Simulation summary

## TaNbC₂ (space group P4/mmm, no. 123)
rSCAN results
remark: doubtful: it includes the strain energy of another functional's geometry
enthalpy of formation: -0.74 eV atom⁻¹

## AlPS₄ (aluminum thiophosphate) (space group I-4, no. 82)
DFT-PBEsol results
enthalpy of formation: -0.58 eV atom⁻¹

## Cs₂GeCl₆ (cesium hexachlorogermanate) (space group Fm-3m, no. 225)
SCAN results
remark: doubtful: it includes the strain energy of another functional's geometry
enthalpy of formation: -1.68 eV atom⁻¹
measured: formation enthalpy -1451 kJ/mol (single crystal, 298 K)

## CoNiSi4 (space group P4/mmm)
DFT-PBEsol results
enthalpy of formation: -0.56 eV atom⁻¹

## WRu2Ag (space group Fm-3m)
r2SCAN+SOC results
enthalpy of formation: 0.36 eV atom⁻¹

## C15 TaV₂
DFT-PBE results
enthalpy of formation: -0.11 eV atom⁻¹

## HfNbC₂ (space group P4/mmm, no. 123)
DFT-PBEsol results
enthalpy of formation: -0.82 eV atom⁻¹

## Pb₂SnSTe₂ (space group P-3m1, no. 164)
DFT (LDA) results
remark: doubtful: it includes the strain energy of another functional's geometry
enthalpy of formation: -0.39 eV atom⁻¹

## CrC2 (space group P6222)
DFT-PBEsol results
enthalpy of formation: 1.08 eV atom⁻¹

## CaCrO4 (space group I41/amd)
RPBE results
remark: doubtful: it includes the strain energy of another functional's geometry
enthalpy of formation: -2.26 eV atom⁻¹
measured: formation enthalpy -1379 kJ/mol (298.15 K)

## TaHfC2 (space group P4/mmm)
DFT-PBEsol results
enthalpy of formation: -0.87 eV atom⁻¹

## RbS₃Cl (space group R3m, no. 160)
SevenNet-l3i5 (machine-learned potential) results
enthalpy of formation: -0.35 eV atom⁻¹